| Formula | Symmetry | Case | Theory | Result |
|---|---|---|---|---|
| Sr3AlP3 | Cmce, No. 64 | point defect P_i | r²SCAN+rVV10 with HSE06 band edges | (3+/2+) charge transition level above the VBM 0.36 eV; (3+/2+) charge transition level below the CBM 1.43 eV; (2+/+) charge transition level above the VBM 0.46 eV; (2+/+) charge transition level below the CBM 1.33 eV; (+/0) charge transition level above the VBM 0.60 eV; (+/0) charge transition level below the CBM 1.19 eV |
| LaSi2P6 | Cmc2_1, No. 36 | point defect O_P, 8b site (0.21, 0.12, 0.04) | HSE06 hybrid DFT | (+/−) charge transition level above the VBM 1.15 eV; (+/−) charge transition level below the CBM 0.31 eV |